DFT results

Rh3Ta (No. 194) by WC (remark: doubtful: it includes the strain energy of another functional's geometry) → ΔHf -0.6 eV/atom